[DFT (r2SCAN)] RuRhCuSi in F-43m: ω_p = 5.74 eV, rms band velocity at the Fermi level = 3.78 ×10⁵ m/s, product of electrical resistivity ρ and carrier mean free path λ = 6.70 ×10⁻¹⁶ Ω m²
[DFT (r2SCAN)] Ta2Nb4C3P3 in C2/c, #15: ω_p = 4.70 eV, rms band velocity at the Fermi level = 6.06 ×10⁵ m/s, product of electrical resistivity ρ and carrier mean free path λ = 14.1 ×10⁻¹⁶ Ω m², minimum plasma frequency = 4.61 eV, maximum Drude plasma frequency = 4.79 eV, product of bulk resistivity and mean free path (ρ_0λ) along the optimal axis = 14.0 ×10⁻¹⁶ Ω m²
[DFT (r2SCAN)] ZrPd2P2 in P-3m1, #164: ω_p = 5.71 eV, rms band velocity at the Fermi level = 5.61 ×10⁵ m/s, product of electrical resistivity ρ and carrier mean free path λ = 9.16 ×10⁻¹⁶ Ω m², minimum plasma frequency = 5.50 eV, maximum Drude plasma frequency = 6.11 eV, product of bulk resistivity and mean free path (ρ_0λ) along the optimal axis = 8.21 ×10⁻¹⁶ Ω m²
[DFT (r2SCAN)] HfAg2Zn3 in P4/mmm, #123: ω_p = 5.64 eV, rms band velocity at the Fermi level = 7.40 ×10⁵ m/s, product of electrical resistivity ρ and carrier mean free path λ = 12.1 ×10⁻¹⁶ Ω m², minimum plasma frequency = 4.27 eV, maximum Drude plasma frequency = 6.21 eV, product of bulk resistivity and mean free path (ρ_0λ) along the optimal axis = 9.73 ×10⁻¹⁶ Ω m²
[DFT (r2SCAN)] MnPt3Ga in C2/c: ω_p = 3.71 eV, rms band velocity at the Fermi level = 4.78 ×10⁵ m/s, product of electrical resistivity ρ and carrier mean free path λ = 18.1 ×10⁻¹⁶ Ω m², minimum plasma frequency = 3.40 eV, maximum Drude plasma frequency = 4.16 eV, product of bulk resistivity and mean free path (ρ_0λ) along the optimal axis = 14.6 ×10⁻¹⁶ Ω m²
[DFT (r2SCAN)] YAu2Zn2Ga in P-3m1: ω_p = 5.75 eV, rms band velocity at the Fermi level = 8.18 ×10⁵ m/s, product of electrical resistivity ρ and carrier mean free path λ = 13.0 ×10⁻¹⁶ Ω m², minimum plasma frequency = 5.50 eV, maximum Drude plasma frequency = 5.87 eV, product of bulk resistivity and mean free path (ρ_0λ) along the optimal axis = 12.7 ×10⁻¹⁶ Ω m²
[DFT (r2SCAN)] CaCu5Al7 in Imm2: ω_p = 5.14 eV, rms band velocity at the Fermi level = 7.95 ×10⁵ m/s, product of electrical resistivity ρ and carrier mean free path λ = 15.3 ×10⁻¹⁶ Ω m², minimum plasma frequency = 4.72 eV, maximum Drude plasma frequency = 5.75 eV, product of bulk resistivity and mean free path (ρ_0λ) along the optimal axis = 12.7 ×10⁻¹⁶ Ω m²
[DFT (r2SCAN)] La2ZnAl7 in P4mm, #99: ω_p = 4.37 eV, rms band velocity at the Fermi level = 5.68 ×10⁵ m/s, product of electrical resistivity ρ and carrier mean free path λ = 15.9 ×10⁻¹⁶ Ω m², minimum plasma frequency = 4.32 eV, maximum Drude plasma frequency = 4.39 eV, product of bulk resistivity and mean free path (ρ_0λ) along the optimal axis = 15.4 ×10⁻¹⁶ Ω m²
[DFT (r2SCAN)] La3CoPt in P2_1/c, #14: ω_p = 1.89 eV, rms band velocity at the Fermi level = 2.18 ×10⁵ m/s, product of electrical resistivity ρ and carrier mean free path λ = 32.4 ×10⁻¹⁶ Ω m², minimum plasma frequency = 1.75 eV, maximum Drude plasma frequency = 2.05 eV, product of bulk resistivity and mean free path (ρ_0λ) along the optimal axis = 29.5 ×10⁻¹⁶ Ω m²
[r2SCAN+rVV10] Y4GeAsTe2 in P2/m, #10: ω_p = 3.50 eV, rms band velocity at the Fermi level = 6.99 ×10⁵ m/s, product of electrical resistivity ρ and carrier mean free path λ = 28.5 ×10⁻¹⁶ Ω m², minimum plasma frequency = 3.16 eV, maximum Drude plasma frequency = 3.69 eV, product of bulk resistivity and mean free path (ρ_0λ) along the optimal axis = 26.4 ×10⁻¹⁶ Ω m²
[DFT (r2SCAN)] La3NiPd2Sn3 in P-62m, #189: ω_p = 1.99 eV, rms band velocity at the Fermi level = 3.98 ×10⁵ m/s, product of electrical resistivity ρ and carrier mean free path λ = 50.1 ×10⁻¹⁶ Ω m², minimum plasma frequency = 1.56 eV, maximum Drude plasma frequency = 2.66 eV, product of bulk resistivity and mean free path (ρ_0λ) along the optimal axis = 28.0 ×10⁻¹⁶ Ω m²
[DFT (r2SCAN)] Zr2Pd9In in P4/mmm, #123: ω_p = 3.05 eV, rms band velocity at the Fermi level = 5.18 ×10⁵ m/s, product of electrical resistivity ρ and carrier mean free path λ = 29.6 ×10⁻¹⁶ Ω m², minimum plasma frequency = 2.79 eV, maximum Drude plasma frequency = 3.17 eV, product of bulk resistivity and mean free path (ρ_0λ) along the optimal axis = 26.7 ×10⁻¹⁶ Ω m²
[DFT (r2SCAN)] Ni7Sn8 in P2/m, #10: ω_p = 4.13 eV, rms band velocity at the Fermi level = 5.54 ×10⁵ m/s, product of electrical resistivity ρ and carrier mean free path λ = 17.3 ×10⁻¹⁶ Ω m², minimum plasma frequency = 2.62 eV, maximum Drude plasma frequency = 5.53 eV, product of bulk resistivity and mean free path (ρ_0λ) along the optimal axis = 10.3 ×10⁻¹⁶ Ω m²
[DFT (r2SCAN)] LaAu2Zn in Cmcm, #63: ω_p = 4.25 eV, rms band velocity at the Fermi level = 4.82 ×10⁵ m/s, product of electrical resistivity ρ and carrier mean free path λ = 14.2 ×10⁻¹⁶ Ω m², minimum plasma frequency = 3.99 eV, maximum Drude plasma frequency = 4.49 eV, product of bulk resistivity and mean free path (ρ_0λ) along the optimal axis = 12.8 ×10⁻¹⁶ Ω m²
[DFT (r2SCAN)] Nb2GeB in P6_3/mmc, #194: ω_p = 4.71 eV, rms band velocity at the Fermi level = 5.18 ×10⁵ m/s, product of electrical resistivity ρ and carrier mean free path λ = 13.6 ×10⁻¹⁶ Ω m², minimum plasma frequency = 3.27 eV, maximum Drude plasma frequency = 6.71 eV, product of bulk resistivity and mean free path (ρ_0λ) along the optimal axis = 7.51 ×10⁻¹⁶ Ω m²
[r2SCAN+U] Tl2PbNiO6 in C2, #5: ω_p = 0.61 eV, rms band velocity at the Fermi level = 2.26 ×10⁵ m/s, product of electrical resistivity ρ and carrier mean free path λ = 508 ×10⁻¹⁶ Ω m², minimum plasma frequency = 0.57 eV, maximum Drude plasma frequency = 0.62 eV, product of bulk resistivity and mean free path (ρ_0λ) along the optimal axis = 399 ×10⁻¹⁶ Ω m²
[DFT (r2SCAN)] Ca2AlRhO6 in P2_1/c, #14: ω_p = 1.76 eV, rms band velocity at the Fermi level = 1.92 ×10⁵ m/s, product of electrical resistivity ρ and carrier mean free path λ = 33.3 ×10⁻¹⁶ Ω m², minimum plasma frequency = 1.66 eV, maximum Drude plasma frequency = 1.87 eV, product of bulk resistivity and mean free path (ρ_0λ) along the optimal axis = 30.0 ×10⁻¹⁶ Ω m²
[r2SCAN+rVV10] AuSb5 in C2/m, #12: ω_p = 7.50 eV, rms band velocity at the Fermi level = 11.8 ×10⁵ m/s, product of electrical resistivity ρ and carrier mean free path λ = 11.0 ×10⁻¹⁶ Ω m², minimum plasma frequency = 6.70 eV, maximum Drude plasma frequency = 7.93 eV, product of bulk resistivity and mean free path (ρ_0λ) along the optimal axis = 10.3 ×10⁻¹⁶ Ω m²
[DFT (r2SCAN)] HfZrNiIr in F-43m, #216: ω_p = 5.08 eV, rms band velocity at the Fermi level = 4.56 ×10⁵ m/s, product of electrical resistivity ρ and carrier mean free path λ = 8.88 ×10⁻¹⁶ Ω m²
[DFT (r2SCAN)] Pt2Cu3 in C2/m, #12: ω_p = 4.97 eV, rms band velocity at the Fermi level = 5.15 ×10⁵ m/s, product of electrical resistivity ρ and carrier mean free path λ = 12.0 ×10⁻¹⁶ Ω m², minimum plasma frequency = 4.21 eV, maximum Drude plasma frequency = 5.79 eV, product of bulk resistivity and mean free path (ρ_0λ) along the optimal axis = 10.0 ×10⁻¹⁶ Ω m²
[DFT (r2SCAN)] Ba2PdZn3Sn4 in P-4m2: ω_p = 4.48 eV, rms band velocity at the Fermi level = 7.16 ×10⁵ m/s, product of electrical resistivity ρ and carrier mean free path λ = 19.3 ×10⁻¹⁶ Ω m², minimum plasma frequency = 2.84 eV, maximum Drude plasma frequency = 5.11 eV, product of bulk resistivity and mean free path (ρ_0λ) along the optimal axis = 14.9 ×10⁻¹⁶ Ω m²
[r2SCAN+rVV10] Au2InGeTe4 in I-4, #82: ω_p = 2.07 eV, rms band velocity at the Fermi level = 3.48 ×10⁵ m/s, product of electrical resistivity ρ and carrier mean free path λ = 42.0 ×10⁻¹⁶ Ω m², minimum plasma frequency = 1.44 eV, maximum Drude plasma frequency = 2.33 eV, product of bulk resistivity and mean free path (ρ_0λ) along the optimal axis = 33.5 ×10⁻¹⁶ Ω m²
[DFT (r2SCAN)] Cr2BeB2 in P4/mbm, #127: ω_p = 2.71 eV, rms band velocity at the Fermi level = 2.72 ×10⁵ m/s, product of electrical resistivity ρ and carrier mean free path λ = 19.3 ×10⁻¹⁶ Ω m², minimum plasma frequency = 2.58 eV, maximum Drude plasma frequency = 2.78 eV, product of bulk resistivity and mean free path (ρ_0λ) along the optimal axis = 18.7 ×10⁻¹⁶ Ω m²
[DFT (r2SCAN)] MnNiRuZn in P4mm, #99: ω_p = 3.91 eV, rms band velocity at the Fermi level = 3.31 ×10⁵ m/s, product of electrical resistivity ρ and carrier mean free path λ = 12.6 ×10⁻¹⁶ Ω m², minimum plasma frequency = 2.94 eV, maximum Drude plasma frequency = 4.32 eV, product of bulk resistivity and mean free path (ρ_0λ) along the optimal axis = 10.6 ×10⁻¹⁶ Ω m²